Computed values

r²SCAN gives Ca4Sc2Mn2O11 [P4/mmm] (keeping the Ca4Al2Mn2O11 lattice) a magnetic moment per atom of 0.32 μB per atom.
PBEsol gives Nb4VN5 [I4/mmm] (+2% biaxial strain in the (100) plane) a magnetic moment per atom of 0.13 μB per atom.
PBE predicts that HfFeGe [P-62m] has a magnetic moment per atom of 0.28 μB per atom.
r²SCAN predicts that AgCrF4 [P2/c] has a magnetic moment per atom of 0.50 μB per atom.
LDA gives spinel CuCrTiS4 [Imma] (under biaxial strain of +1% in the (100) plane) a magnetic moment per atom of 0.42 μB per atom.
revPBE predicts that Co3Pt2Ni3 [Pm] (+3% uniaxial strain along [010]) has a magnetic moment per atom of 0.99 μB per atom.
LDA predicts that Sr2MnWO6 [Fm-3m] (keeping the Sr2CuWO6 lattice) (remark: doubtful: the cell isn't fully relaxed) has a magnetic moment per atom of 0.10 μB per atom.
PBEsol predicts that MnFe2Pt4Ni5 [P4mm] (uniaxial [001] strain of +3%) has a magnetic moment per atom of 1.17 μB per atom.